DFT results

DFT-r2SCAN run on substitutional nitrogen impurity (N_O) in low-density (4.75 g cm⁻³) amorphous InGaZnO4, oxygen site, original nearest neighbors: Ga 1.81 Å, In 2.05 Å, In 2.21 Å (remark: a learned potential made the glass; not checked against measurements, and a related check on crystals missed; a single hole may be bound too weakly; one site in one model; may include the glass's own relaxation) finished: E_c − ε(0/+) = 1.43 eV, E_c − ε(−/0) = 0.68 eV, ε(0/+) − E_v = 0.18 eV, ε(−/0) − E_v = 0.93 eV